compound; symmetry; theory; atomic volume [Å³/atom]
ordered Hf0.5Ti0.5O2; P2_1/c; SevenNet-0 (machine-learned potential); 12